Simulation summary

formula; symmetry; system; theory; result
Co5Ni; P-62m, hexagonal; -; r2SCAN meta-GGA; "Re(ε) at 633 nm -8.2; imaginary relative permittivity (2nk) at 633 nm 37"
Li2CaPuS4; I-4m2, tetragonal; -; r2SCAN meta-GGA; average volume per atom 20.9 Å³ per atom
Cu4GeS4; P2_1/c, monoclinic; -; r2SCAN meta-GGA; sulfur 3p band centre (filled states only, valence band top at zero) -4.58 eV
Ni2Bi3; R-3c, rhombohedral; -; r2SCAN meta-GGA; E_form 0.03 eV/atom
Cd6TiO8; Fm-3m, cubic; -; r2SCAN meta-GGA; "Bader volume averaged over Cd sites 14.5 Å³; Bader volume averaged over Ti sites 6.8 Å³; Bader volume averaged over O sites 13.3 Å³"
Mg5Pt2; Ibam; -; r2SCAN meta-GGA; NN Mg–Pt separation 2.68 Å
Fe2IrSi; Immm, orthorhombic; 193Ir Mössbauer spectroscopy; r2SCAN meta-GGA; isomer shift (IS) at the Ir site relative to Ir metal -0.11 mm/s
Ba2SrLaS4; P2/m; -; r2SCAN+rVV10; "NN La–S separation 2.95 Å; NN Sr–S separation 3.00 Å; NN Ba–S separation 3.14 Å"
CdZrWO6; P4_2nm, tetragonal; -; r2SCAN meta-GGA; "electron DOS mass m_de 3.9 mₑ; effective density of states in the conduction band at 300 K 2e+20 per cm³; gap to the next-higher conduction band 0.09 eV; effective mass (holes) 2.3 mₑ; density of states effective mass of holes 2.2 mₑ; valence band effective density of states N_v at 300 K 8.4e+19 per cm³"
LaFe2SiN; Cmcm, orthorhombic; -; r2SCAN meta-GGA; "shear modulus G 84.4 GPa; Young's modulus 208 GPa; Poisson ratio (ν) 0.23; crystallographic density D_x 6.50 g/cc; bulk modulus B 130 GPa; universal anisotropy factor A_U 0.23"
K3LaSb2Te6; C2/m, monoclinic; -; r2SCAN+rVV10; E_form -0.98 eV/atom
C12H16Cl2O2; P21/c; -; r2SCAN+rVV10 shifted to the HSE06 gap; "long-wavelength limit of the optical refractive index n_∞ 1.69; high-frequency relative permittivity 2.87; optical constant n at 589 nm 1.72; zero-frequency electronic birefringence Δn(0) 0.079; Δn(589 nm) 0.087; constringence 30"